When the gas-phase protolysis Al(CH3)3 + HCOOH → Al(HCOO)(CH3)2 + CH4 is calculated with ωB97X-D3(BJ), the activation entropy ΔS‡ at 298 K and 1 bar for the singlet pathway from isolated reactants is -179.5 J/(mol K) and the ZPE contribution to ΔH‡ relative to the separated reactants on the singlet surface is -0.5 kJ mol⁻¹. When the gas-phase abstraction Ti(N(CH3)2)4 + H → Ti(CH3NCH2)(N(CH3)2)3 + H2 is calculated with ωB97X-D3(BJ), the entropy change from separated reactants to the transition state on the doublet potential energy surface at 298 K and 1 bar is -86.5 J/(mol K) and the vibrational zero-point component of Δ‡H on the doublet PES referenced to the separated reactants is -5.5 kJ mol⁻¹. When the gas-phase oxidative addition of NH3 to Ru(CO)3 to form RuH(NH2)(CO)3 is calculated with ωB97X-D3(BJ), the activation entropy ΔS‡ at 298 K and 1 bar for the singlet pathway from isolated reactants is -159.5 J/(mol K) and the ZPE contribution to ΔH‡ relative to the separated reactants on the singlet surface is -1.1 kJ mol⁻¹. When the gas-phase formation of MoHF5 and SiHCl2F from MoF6 and SiH2Cl2 via ligand exchange is calculated with ωB97X-D3(BJ), the activation entropy ΔS‡ at 298 K and 1 bar for the singlet pathway from isolated reactants is -168.9 J/(mol K) and the ZPE contribution to ΔH‡ relative to the separated reactants on the singlet surface is 7.6 kJ mol⁻¹. We ran ωB97X-D3(BJ) on the reaction of IrCl3 with Si2H6 to form Ir(SiH3)Cl2 and SiH3Cl in the gas phase and found that its Δ‡S at 298 K and 1 bar (triplet path, vs. separated reactants) is -172.7 J/(mol K) and its change in zero-point energy on going from the free reactants to the triplet transition state is 5.2 kJ mol⁻¹. We ran ωB97X-D3(BJ) on the gas-phase abstraction Ni(acac)2 + OH → Ni(CH3C(O)CHC(CH2)O)(acac) + H2O (acac: acetylacetonate) (remark: a ground state's spin is unsure) and found that its activation entropy at 298 K and 1 bar (from separated reactants, quartet path) is -155.7 J/(mol K) and its zero-point contribution to the activation enthalpy (from separated reactants, quartet path) is -4.4 kJ/mol. We ran ωB97X-D3(BJ) on the gas-phase addition Ta((CH3)3CN)(N(CH3)2)3 + CH3OH → Ta((CH3)3CNH)(N(CH3)2)3(CH3O) and found that its activation entropy ΔS‡ at 298 K and 1 bar for the singlet pathway from isolated reactants is -170.0 J/(mol K) and its ZPE contribution to ΔH‡ relative to the separated reactants on the singlet surface is -6.0 kJ mol⁻¹. We ran ωB97X-D3(BJ) on the gas-phase metathesis of TaF5 with SiH3N(CH3)2 to form Ta(N(CH3)2)F4 and SiH3F and found that its activation entropy ΔS‡ at 298 K and 1 bar for the singlet pathway from isolated reactants is -192.8 J/(mol K) and its ZPE contribution to ΔH‡ relative to the separated reactants on the singlet surface is 8.4 kJ mol⁻¹. When the gas-phase reaction WF6 + HOSiH2OSiH2OH → W(OSiH2OSiH2OH)F5 + HF (second reactant: a molecular model of a pair of neighbouring silanols; surface modeled: silica) is calculated with ωB97X-D3(BJ), the activation entropy ΔS‡ at 298 K and 1 bar for the singlet pathway from isolated reactants is -180.9 J/(mol K) and the ZPE contribution to ΔH‡ relative to the separated reactants on the singlet surface is -1.1 kJ mol⁻¹. When the gas-phase oxidative addition PtCl2(CO) + CH3OH → PtH(CH3O)Cl2(CO) is calculated with ωB97X-D3(BJ), the activation entropy ΔS‡ at 298 K and 1 bar for the singlet pathway from isolated reactants is -167.7 J/(mol K) and the ZPE contribution to ΔH‡ relative to the separated reactants on the singlet surface is -6.7 kJ mol⁻¹. We ran ωB97X-D3(BJ) on the gas-phase abstraction InCl3 + SiH3 → InCl2 + SiH3Cl and found that its entropy change from separated reactants to the transition state on the doublet potential energy surface at 298 K and 1 bar is -137.5 J/(mol K) and its vibrational zero-point component of Δ‡H on the doublet PES referenced to the separated reactants is 8.9 kJ mol⁻¹. When the gas-phase reaction HfCpCl3 + Si(OOH)(OSiH3)3 → Hf(OOSi(OSiH3)3)Cl3 + CpH (second reactant: a molecular model of a hydroperoxide; surface modeled: silica) is calculated with ωB97X-D3(BJ) (remark: another of the model's groups binds in the highest saddle, which may lie too low), the activation entropy ΔS‡ at 298 K and 1 bar for the singlet pathway from isolated reactants is -230.5 J/(mol K) and the ZPE contribution to ΔH‡ relative to the separated reactants on the singlet surface is -12.2 kJ mol⁻¹. We ran ωB97X-D3(BJ) on the gas-phase formation of SiH(CH2CH3)(CH3)2 and Zn(C2H5)(CH3) from SiH(CH3)3 and Zn(C2H5)2 via ligand exchange and found that its activation entropy ΔS‡ at 298 K and 1 bar for the singlet pathway from isolated reactants is -182.3 J/(mol K) and its ZPE contribution to ΔH‡ relative to the separated reactants on the singlet surface is 3.1 kJ mol⁻¹. When the gas-phase reaction MoO2Br2 + SiH3NHSiH3 → MoO2(N(SiH3)2)Br + HBr (second reactant: a molecular model of an imide bridge; surface modeled: silicon nitride) is calculated with ωB97X-D3(BJ), the activation entropy ΔS‡ at 298 K and 1 bar for the singlet pathway from isolated reactants is -185.1 J/(mol K) and the ZPE contribution to ΔH‡ relative to the separated reactants on the singlet surface is -10.3 kJ mol⁻¹. We ran ωB97X-D3(BJ) on the gas-phase reaction MoF6 + Si(NH2)(OSiH3)3 → Mo(NH2)F5 + SiF(OSiH3)3 (second reactant: a molecular model of an amino group on oxide; surface modeled: silicon oxynitride) and found that its activation entropy ΔS‡ at 298 K and 1 bar for the singlet pathway from isolated reactants is -227.0 J/(mol K) and its ZPE contribution to ΔH‡ relative to the separated reactants on the singlet surface is 14.2 kJ mol⁻¹. When the protolytic elimination of HI from NbI5 + HCOOH to form Nb(HCOO)I4 in the gas phase is calculated with ωB97X-D3(BJ), the activation entropy ΔS‡ at 298 K and 1 bar for the singlet pathway from isolated reactants is -163.5 J/(mol K) and the ZPE contribution to ΔH‡ relative to the separated reactants on the singlet surface is -10.4 kJ mol⁻¹. We ran ωB97X-D3(BJ) on the gas-phase abstraction reaction of Al(CH3)2Cl with CH3 to give Al(CH3)2 and CH3Cl and found that its entropy change from separated reactants to the transition state on the doublet potential energy surface at 298 K and 1 bar is -129.6 J/(mol K) and its vibrational zero-point component of Δ‡H on the doublet PES referenced to the separated reactants is 14.3 kJ mol⁻¹. We ran ωB97X-D3(BJ) on the gas-phase protolysis TaCl5 + HI → TaCl4I + HCl and found that its activation entropy ΔS‡ at 298 K and 1 bar for the singlet pathway from isolated reactants is -142.6 J/(mol K) and its ZPE contribution to ΔH‡ relative to the separated reactants on the singlet surface is -2.6 kJ mol⁻¹. We ran ωB97X-D3(BJ) on the gas-phase oxidative addition Ru(chd)(CO)2 + CH4 → RuH(CH3)(chd)(CO)2 (chd: 1,3-cyclohexadiene) and found that its activation entropy ΔS‡ at 298 K and 1 bar for the singlet pathway from isolated reactants is -143.6 J/(mol K) and its ZPE contribution to ΔH‡ relative to the separated reactants on the singlet surface is -0.9 kJ mol⁻¹. When the gas-phase reaction MoOF4 + SiH(NH2)3 → MoH(OSi(NH2)3)F4 (second reactant: a molecular model of a hydride on nitride; surface modeled: silicon nitride) is calculated with ωB97X-D3(BJ) (remark: another of the model's groups binds in the highest saddle, which may lie too low), the activation entropy ΔS‡ at 298 K and 1 bar for the singlet pathway from isolated reactants is -199.4 J/(mol K) and the ZPE contribution to ΔH‡ relative to the separated reactants on the singlet surface is 12.6 kJ mol⁻¹. When the reaction of AlF3 with SiH2Cl2 to form Al(SiHCl2)F2 and HF in the gas phase is calculated with ωB97X-D3(BJ), the activation entropy ΔS‡ at 298 K and 1 bar for the singlet pathway from isolated reactants is -146.9 J/(mol K) and the ZPE contribution to ΔH‡ relative to the separated reactants on the singlet surface is -0.7 kJ mol⁻¹. We ran ωB97X-D3(BJ) on the gas-phase oxidative addition of H2 to Pt(CH2CHCH2)2 to form PtH2(CH2CHCH2)2 and found that its activation entropy ΔS‡ at 298 K and 1 bar for the singlet pathway from isolated reactants is -117.7 J/(mol K) and its ZPE contribution to ΔH‡ relative to the separated reactants on the singlet surface is 9.6 kJ mol⁻¹. We ran ωB97X-D3(BJ) on the gas-phase addition of H2O to iridium mono(acetylacetonate) affording IrH(acac)(OH) (acac: acetylacetonate) and found that its activation entropy ΔS‡ at 298 K and 1 bar for the singlet pathway from isolated reactants is -143.3 J/(mol K) and its ZPE contribution to ΔH‡ relative to the separated reactants on the singlet surface is -2.2 kJ mol⁻¹. When the gas-phase protolysis TaCl5 + H2O2 → Ta(OOH)Cl4 + HCl is calculated with ωB97X-D3(BJ), the activation entropy ΔS‡ at 298 K and 1 bar for the singlet pathway from isolated reactants is -158.9 J/(mol K) and the ZPE contribution to ΔH‡ relative to the separated reactants on the singlet surface is -8.5 kJ mol⁻¹. We ran ωB97X-D3(BJ) on the gas-phase ligand exchange NbI5 + SiH2Cl2 → NbClI4 + SiH2ClI and found that its activation entropy ΔS‡ at 298 K and 1 bar for the singlet pathway from isolated reactants is -183.7 J/(mol K) and its ZPE contribution to ΔH‡ relative to the separated reactants on the singlet surface is 2.6 kJ mol⁻¹. We ran ωB97X-D3(BJ) on the gas-phase oxygen transfer Ru(C2H5)Cp(CO) + N2O → RuO(C2H5)Cp(CO) + N2 and found that its activation entropy ΔS‡ at 298 K and 1 bar for the singlet pathway from isolated reactants is -139.4 J/(mol K) and its ZPE contribution to ΔH‡ relative to the separated reactants on the singlet surface is -3.6 kJ mol⁻¹. We ran ωB97X-D3(BJ) on the gas-phase reaction CH3CH2SH + Si(OCH3)(OSiH3)3 → CH3OH + Si(OSiH3)3(SCH2CH3) (second reactant: a molecular model of a methoxy group; surface modeled: silica) and found that its activation entropy ΔS‡ at 298 K and 1 bar for the singlet pathway from isolated reactants is -225.9 J/(mol K) and its ZPE contribution to ΔH‡ relative to the separated reactants on the singlet surface is 2.4 kJ mol⁻¹. We ran ωB97X-D3(BJ) on the bimolecular gas-phase abstraction step H + RuCl2(CO)3 → RuCl(CO)3 + HCl and found that its entropy change from separated reactants to the transition state on the doublet potential energy surface at 298 K and 1 bar is -97.8 J/(mol K) and its vibrational zero-point component of Δ‡H on the doublet PES referenced to the separated reactants is 12.4 kJ mol⁻¹. We ran ωB97X-D3(BJ) on the vapor-phase reaction of the amidinate Rh(Me-amd)(CO)2 with SiH4 yielding RhH(Me-amd)(SiH3)(CO)2 (Me-amd: N,N'-dimethylacetamidinate) and found that its activation entropy ΔS‡ at 298 K and 1 bar for the singlet pathway from isolated reactants is -146.8 J/(mol K) and its ZPE contribution to ΔH‡ relative to the separated reactants on the singlet surface is 3.1 kJ mol⁻¹. We ran ωB97X-D3(BJ) on the gas-phase ligand exchange WH2Cp2 + AlCl3 → WHCp2Cl + AlHCl2 and found that its activation entropy ΔS‡ at 298 K and 1 bar for the singlet pathway from isolated reactants is -175.3 J/(mol K) and its ZPE contribution to ΔH‡ relative to the separated reactants on the singlet surface is 2.1 kJ mol⁻¹. When the gas-phase reaction HN(CH3)2 + Si(CH3)(OSiH3)3 → CH4 + Si(OSiH3)3(N(CH3)2) (second reactant: a molecular model of a methyl; surface modeled: a low-k organosilicate) is calculated with ωB97X-D3(BJ), the activation entropy ΔS‡ at 298 K and 1 bar for the singlet pathway from isolated reactants is -174.0 J/(mol K) and the ZPE contribution to ΔH‡ relative to the separated reactants on the singlet surface is -6.3 kJ mol⁻¹. We ran ωB97X-D3(BJ) on the gas-phase addition of HCl to MoOF4 to form Mo(OH)ClF4 and found that its activation entropy ΔS‡ at 298 K and 1 bar for the singlet pathway from isolated reactants is -140.4 J/(mol K) and its ZPE contribution to ΔH‡ relative to the separated reactants on the singlet surface is 0.1 kJ mol⁻¹.